Computed values

- In2Ga2AsP2Sb in P2: SG4 E_mix (ref. In2Ga2P3Sb and In2Ga2As3Sb, both Cmm2) 2.635 meV atom⁻¹